Calculated properties

M-phase (P21/c) ZrO2 (-111) film with 6 layers of metal ions and vacuum on both sides, clean surfaces, 2 Dy substituting for Zr and 1 O vacancy per 44 Å² cell, dopants in the central layers | PBEsol on r²SCAN+rVV10 geometries (remark: not checked against measurements) | solution energy (taking up bixbyite Dy2O3 and giving off monoclinic ZrO2): 0.638 eV per Dy | magnitude of the change on doping in the vacuum-level step: 0.35 eV
freestanding anatase (I41/amd) TiO2 (101) slab with 6 cation layers, 2×1 cell, bare, 2 Dy and 1 V_O per 39 Å² cell with Dy substituted for Ti, dopants in the outermost cation layer | r²SCAN on r²SCAN+rVV10 geometries (remark: not checked against measurements) | solution energy (taking up bixbyite Dy2O3 and giving off rutile TiO2): 0.683 eV per Dy | change on doping in the vacuum-level step (face near the dopants minus far face): -1.23 eV